{"compound": "reactant complex (RC) for the ligand-exchange reaction ScHBr₂ + SiH₄ → ScH₂Br + SiH₃Br in the gas phase", "system": "in the singlet electronic state", "method": "ωB97X-D3(BJ)", "Sc–Br separation for the bond that undergoes scission in the reaction [angstrom]": 2.45, "Mayer bond order for the scandium–bromine bond that undergoes cleavage in the reaction": 1.00, "Si–H separation for the bond that undergoes scission in the reaction [angstrom]": 1.51, "Mayer bond order for the silicon–hydrogen bond that undergoes cleavage in the reaction": 0.81, "Sc–H distance (bond formed in the reaction) [angstrom]": 2.28, "Mayer bond order of the new Sc–H bond made by the reaction": 0.14}
{"compound": "the gas-phase ligand exchange Sc(CH3)Br2 + Al(CH3)3 → Sc(CH3)2Br + Al(CH3)2Br", "method": "ωB97X-D3(BJ)", "r(Sc–Br) of the reacting bond in the first reactant [angstrom]": 2.44, "Mayer bond index for the Sc-Br bond that reacts in the first reactant": 1.04, "Hirshfeld charge q_Sc in reactant 1 [e]": 0.67, "length of the reacting Al–C bond in the second reactant [angstrom]": 1.96, "Mayer bond index for the Al-C bond that reacts in the second reactant": 1.05, "q(Al) (Hirshfeld, second reactant) [e]": 0.59}
{"compound": "reaction intermediate of ScBr₃ + Ga(CH₃)₃ → Sc(CH₃)Br₂ + Ga(CH₃)₂Br (ligand exchange, gas phase)", "system": "singlet, with both the reactant and the product bonds", "method": "ωB97X-D3(BJ)", "Sc–Br separation for the bond that undergoes scission in the reaction [angstrom]": 2.51, "Mayer bond order for the scandium–bromine bond that undergoes cleavage in the reaction": 0.81, "Ga–C separation for the bond that undergoes scission in the reaction [angstrom]": 2.12, "Mayer bond order for the gallium–carbon bond that undergoes cleavage in the reaction": 0.57, "Sc–C distance (bond formed in the reaction) [angstrom]": 2.26, "Mayer bond order of the new Sc–C bond made by the reaction": 0.63}
{"compound": "entrance-channel complex of the gas-phase ScBr₂I + HI → ScBrI₂ + HBr protolysis", "system": "in the singlet electronic state", "method": "ωB97X-D3(BJ)", "Sc–Br separation for the bond that undergoes scission in the reaction [angstrom]": 2.42, "Mayer bond order for the scandium–bromine bond that undergoes cleavage in the reaction": 1.09, "H–I separation for the bond that undergoes scission in the reaction [angstrom]": 1.62, "Mayer bond order for the hydrogen–iodine bond that undergoes cleavage in the reaction": 0.96, "Sc–I distance (bond formed in the reaction) [angstrom]": 2.87, "Mayer bond order of the new Sc–I bond made by the reaction": 0.48}